Calculated properties

With optB88-vdW//rev-vdW-DF2, we obtain for the reaction CH3CH2OH* → CH3CHOH* + H* on Rh(111) precovered with 1.9 (Cp) per nm² (1.57 nm² cell) (remark: the same calculation in rev-vdW-DF2 missed its lab check on clean surfaces' barriers; it binds differently on the clean surface; the clean surface's cell may differ in width) a ΔΔE_TS (covered − clean, each vs. gas phase) of 0.05 eV. With rev-vdW-DF2, we obtain for the surface reaction Ru(chd)(CO)3* -> Ru(cyclo[CH2CHCHCHCHCH])(CO)3* + H* on the (0001) surface of Ru precovered with 3.8 CO per nm² (1.59 nm² cell, chd: 1,3-cyclohexadiene) (remark: this method missed its lab check on clean surfaces' barriers; it binds differently on the clean surface) a ΔΔE_TS (covered − clean, each vs. gas phase) of 0.49 eV. Calculations on the reaction H2* → 2 H* on Mo(110) precovered with 1.7 PhMe per nm² (1.75 nm² cell) with RPBE//rev-vdW-DF2 (remark: the search may have missed a lower arrangement of the layer; the clean surface's cell may differ in width) yield a ΔΔE_TS (covered − clean, each vs. gas phase) of 0.05 eV. With r²SCAN+rVV10//rev-vdW-DF2, we obtain for CH3OH* → CH3O* + H* on Ir(111) at an hfac precoverage of 1.9 nm⁻² (1.61 nm² cell, hfac: hexafluoroacetylacetonate) (remark: the same calculation in rev-vdW-DF2 missed its lab check on clean surfaces' barriers; the barrier may be too high, as the path starts above the reactants' lowest state; the clean surface's cell may differ in width) a ΔΔE_TS (covered − clean, each vs. gas phase) of 0.02 eV.